Simulation summary

r2SCAN predicts that Rh_{In} in Ni3Sn-type InNi3 (1 in 6) (remark: doubtful: it includes the strain energy of another functional's geometry) has a substitutional energy of 0.69 eV.
HSE06 predicts that the (110) TaNaN2 surface [I-42d, #122] (11.3 Å film) has a computed band gap E_g of 1.91 eV.
HSE06 predicts that the (11-20) surface of La3ZnN [R-3c] (3.5 Å film) has a computed band gap E_g of 0.00 eV.
MS-B86bl gives the (110) surface of Mg2SeTe [I-42d] (17.5 Å film) (remark: doubtful: it includes the strain energy of another functional's geometry) a specific surface energy of 0.35 J/m^2.
MACE-MPA-0 (machine-learned potential) gives the (100) surface of Si3Ge2Sn [I-4m2] (4.0 Å film, hydrogen-capped) a surface energy γ relative to the bulk crystal and gas-phase H2 of 0.101 J/m^2.
PET-OMat-S (machine-learned potential) predicts that Ti12Cu3Ni [I4/mmm] has a bulk modulus of 116 GPa.
r2SCAN gives As_{Ga}^0 (site 6 of 8) in Ga8P2As3Sb3 [Pm, #6] (32-atom cell) an average nearest-neighbor outward relaxation at the defect site of 0.113 Å and a maximum atomic displacement in the host lattice of 0.259 Å.
PBEsol+DMFT gives the (001) surface of Fe5Co6Si [Immm] (5.9 Å film) a largest long-lived d-shell local moment in the paramagnetic state of 2.657 μ_B and a largest instantaneous d-shell moment m_inst of 2.837 μ_B.
SevenNet-l3i5 (machine-learned potential) predicts that V_{S}^0 in AuCo2S4 [I4_1/amd, #141] (28-atom cell, from the pure elements) has an E_f of 1.55 eV.
HISS+SOC predicts that the (010) Al2InSb3 surface [Cc, #9] (20.0 Å film) has an electron affinity (EA) of 3.87 eV.
HSE06 gives Al2Ga3B10P15 [P1, #1] (far pair) a lattice parameter along the a axis of 5.920 Å, a unit-cell parameter b of 8.372 Å, a unit-cell parameter c of 9.080 Å and a minimum distance between the two aluminum atoms of 4.775 Å.
r2SCAN predicts that V_{Bi}^0 in BiGa2SbO8 [Cmmm, #65] (48-atom cell) (remark: doubtful: the result may have an error that comes from the set-up or the analysis) has a computed maximum gap around the Fermi energy of 0.287 eV.
GAM predicts that Cu_{i}^0 in FeAs2O [Pmc2_1, #26] (32-atom cell) (remark: doubtful) has a cell spin magnetic moment of 0.438 μ_B and a highest spin magnetic moment among all atomic sites of 3.285 μ_B.
LDA predicts that Ge_{Bi}^0 (5-fold site) in Ba2GeBi5 [I4mm, #107] (32-atom cell) (remark: doubtful: the cells may differ in a second way, such as a distortion that only some of them made, so their differences needn't come from the stated change) has a D(E) averaged from about 0.4 eV below to about 0.4 eV above E_F of 0.486 states/eV per atom.
HSE06 predicts that AlFeMnMo [F-43m, #216] has a D(E) averaged from about 0.2 eV below to about 0.2 eV above E_F of 0.057 states/eV per atom.
BLYP predicts that LiKS [P4/nmm, #129] has a computed smallest direct gap of 3.271 eV.